First-principles data

4H-silicon carbide, complex of a chlorine substitutional on carbon and a magnesium substitutional on silicon (ClC–MgSi), 4H, q = -1, C1 defect symmetry by RPBE at r2SCAN's lattice -> mean Mg–C distance (defect Mg to 3 C neighbours) 2.023 Å